PBEsol on HSE06 geometries run on 4H-silicon carbide (#186), Si monovacancy next to Mg replacing Si (V_Si–Mg_Si), 4H polytype, charge +1, spin 3/2, on the quasi-cubic site of Si and the quasi-cubic site of Si, about C1 symmetry, nucleus: C with 3 Si at 1.84 to 1.86 Å, with the most spin, mean of 2 alike (remark: a state with opposed spins is lower; the ground state is unsure) finished: ¹³C isotropic hyperfine parameter a_iso = 29.2 MHz, ¹³C anisotropic hyperfine parameter b (A∥ = a + 2b) = 18.5 MHz, local spin population from Voronoi analysis = 0.660 electrons